TaN (P-62m), Ge on N's site | r2SCAN (remark: not checked against measurements; may not be converged with the cell's size) | solution energy of Ge relative to bulk Ge and N2: 7.31 eV
ZrSi2 (Cmcm), Ta on Si's site, the lowest of the inequivalent sites | PBEsol on r²SCAN geometries (remark: not checked against measurements) | Ta impurity formation energy, referenced to bulk Ta and bulk Si: 1.87 eV
extra Sn atom in organosilicate glass (SiCOH) with one methyl group to each Si, charge 0, mean over cells' lowest sites | DD-PBE0 on r²SCAN geometries (remark: not checked against measurements; the glass is a bond-switching model) | incorporation energy relative to an isolated Sn atom: -0.61 eV
cubic CoSi2 (No. 225), Rh substituting for Si (RhSi), rich limits set by the pure elements or spontaneous vacancies, ignoring other compounds | RPBE on r²SCAN geometries (remark: not checked against measurements) | defect formation energy of dissolved Rh, Co-rich chemical potentials, bulk Rh reference: 0.03 eV | defect formation energy of dissolved Rh, Si-rich chemical potentials, bulk Rh reference: 0.65 eV
TiAlN2 (I41/amd), In on Al's site, an ordered alloy | r2SCAN (remark: not checked against measurements) | In impurity formation energy, referenced to bulk In and bulk Al: 4.60 eV
cubic AlSc (No. 221), Os substituting for Al (OsAl), rich limits set by the pure elements or spontaneous vacancies, ignoring other compounds | PBEsol on r²SCAN geometries (remark: not checked against measurements) | defect formation energy of dissolved Os, Sc-rich chemical potentials, bulk Os reference: -1.31 eV | defect formation energy of dissolved Os, Al-rich chemical potentials, bulk Os reference: -0.38 eV
single Sb impurity in organosilicate low-k glass (SiCOH) with one methyl group for each three Si, charge 0, mean over cells' lowest sites | PBEsol on r²SCAN geometries (remark: not checked against measurements; the glass is a bond-switching model) | solution energy with bulk antimony as the reference state: 2.31 eV | incorporation energy relative to an isolated Sb atom: -0.79 eV
one excess Ti atom in hydrogenated a-SiCN at 21 at.% H, charge 0, mean over cells' lowest sites | PBEsol on r²SCAN geometries (remark: not checked against measurements; the glass is a bond-switching model; the guest binds to a flaw of the glass in some cells) | solution energy with bulk titanium as the reference state: -2.03 eV | incorporation energy relative to an isolated Ti atom: -7.86 eV
hexagonal B2Ta (No. 191), Ga in an interstitial position (Ga_{i}) | r2SCAN (remark: not checked against measurements; the ideal crystal is unstable in this method; it pushes an atom of B off its site) | E_sol(Ga) vs. bulk Ga: 8.48 eV
cubic NiSi2 (No. 225), Cr substituting for Si (CrSi) | PBEsol on r²SCAN geometries (remark: not checked against measurements) | Cr impurity formation energy, referenced to bulk Cr and bulk Si: 0.68 eV
TiAl3 (I4/mmm), Cr on Al's site, the lowest of the inequivalent sites, rich limits set by the pure elements or spontaneous vacancies, ignoring other compounds | PBEsol on r²SCAN geometries (remark: not checked against measurements) | defect formation energy of dissolved Cr, Ti-rich chemical potentials, bulk Cr reference: 1.09 eV | defect formation energy of dissolved Cr, Al-rich chemical potentials, bulk Cr reference: 1.63 eV
cubic Al3Sc (No. 221), Be substituting for Sc (BeSc) | PBEsol on r²SCAN geometries (remark: not checked against measurements) | Be impurity formation energy, referenced to bulk Be and bulk Sc: 3.50 eV
non-crystalline Al2O3, one triplet O2 molecule, at one cell's lowest site, centred 2.36 Å from the nearest atom of the undisturbed glass, closest contact O to Al 2.37 Å | PBE0-D3(BJ) on r²SCAN+rVV10 geometries (remark: not checked against measurements; a learned potential made the glass; the search can miss sites where the gas takes an electron or reacts) | incorporation energy E_inc (free-gas reference, negative means bound): 0.68 eV
trigonal Al3Ni2 (No. 164), Bi substituting for Ni (BiNi) | RPBE on r²SCAN geometries (remark: not checked against measurements) | Bi impurity formation energy, referenced to bulk Bi and bulk Ni: 4.46 eV
Ni3Si (Pm-3m), Pt on Si's site, rich limits set by the pure elements or spontaneous vacancies, ignoring other compounds | optB86b-vdW on r²SCAN geometries (remark: not checked against measurements) | defect formation energy of dissolved Pt, Ni-rich chemical potentials, bulk Pt reference: 0.71 eV | defect formation energy of dissolved Pt, Si-rich chemical potentials, bulk Pt reference: 2.52 eV
hexagonal C2SiTi3 (No. 194), La substituting for Si (LaSi) | optB86b-vdW on r²SCAN geometries (remark: not checked against measurements) | La impurity formation energy, referenced to bulk La and bulk Si: 2.75 eV
an extra Ru atom in amorphous MgAl2O4, charge +3, Fermi level at mid-gap, mean over cells' lowest sites | r²SCAN+rVV10 on r²SCAN geometries (remark: not checked against measurements; a learned potential made the glass) | solution energy with bulk ruthenium as the reference state: 4.94 eV | incorporation energy relative to an isolated Ru atom: -1.73 eV
Ta2C (P-3m1), Sb on Ta's site | PBEsol on r²SCAN geometries (remark: not checked against measurements) | Sb impurity formation energy, referenced to bulk Sb and bulk Ta: 3.76 eV
indium interstitial in amorphous Y2O3, charge +2, Fermi level at mid-gap, mean over cells' lowest sites | r2SCAN (remark: not checked against measurements; a learned potential made the glass; the glass settled further in some cells) | solution energy with bulk indium as the reference state: 1.14 eV | incorporation energy relative to an isolated In atom: -1.25 eV
cubic NW (No. 221), Ir in an interstitial position (Ir_{i}) | r2SCAN (remark: not checked against measurements; it pushes an atom of W off its site) | E_sol(Ir) vs. bulk Ir: 3.02 eV
V2N (P-31m), interstitial Sn | RPBE on r²SCAN geometries (remark: not checked against measurements) | E_sol(Sn) vs. bulk Sn: 7.15 eV
beryllium interstitial in amorphous Mo2C, relaxed from the largest voids, mean over sites | r2SCAN (remark: not checked against measurements; a learned potential made the glass) | solution energy with bulk beryllium as the reference state: -0.17 eV
AuAl2 (Fm-3m), Re on Au's site | optB86b-vdW on r²SCAN geometries (remark: not checked against measurements) | Re impurity formation energy, referenced to bulk Re and bulk Au: 1.92 eV
hexagonal AlCV2 (No. 194), Sn substituting for vanadium (Sn_{V}) | optB86b-vdW on r²SCAN geometries (remark: not checked against measurements) | Sn impurity formation energy, referenced to bulk Sn and bulk V: 4.32 eV